Simulation summary

Si-terminated (021) surface of C49-TiSi₂ containing one Sn-on-Ti point defect at a depth of 4.2 Å, axes a < c < b by BEEF-vdW on rescaled rev-vdW-DF2 geometries (remark: the same calculation in rev-vdW-DF2 missed its lab check on pure metals; the real surface would probably be partly covered by its own adatoms) => ΔE_sub for host + α-Sn(s) → Sn-substituted host + Ti(s) 5.80 eV